Compound	Space group	Theory	Remark	Mean AM spin splitting at the HSE06 level [eV]
copper metasilicate	#62	a study of an altermagnet's splitting in HSE06 (with r2SCAN's k-mesh correction)	from a coarse k-mesh	0.020